According to r2SCAN+U, Cs2WF6 (P-3m1) has a net magnetic moment μ of 0.2 μB per atom.